Computed values

| crystal | space group | system | functional | result |
|---|---|---|---|---|
| Na5BiMo4O16 | I41/a | - | DFT (r2SCAN) | formation enthalpy -2.15 eV atom⁻¹ |
| Al3GaAu2 | R3m | - | DFT (r2SCAN) | width of the photon-energy interval showing hyperbolic behaviour 0.00 eV; chroma C* 22; CIE L* 66; a* 22; colour coordinate b* -4; minimum plasma energy over polarizations 7.50 eV |
| SnSc2Se4 | Pnma | - | hybrid DFT (HSE06) | theoretical energy band gap 1.48 eV |
| cubic perovskite NbSrO3 | - | wavelength: 633, thickness: 10 | PBE, for the best-conducting or the mean polarisation | lowest plasmon excitation energy (polarization-averaged or polarized along the best-conducting direction) 2.09 eV |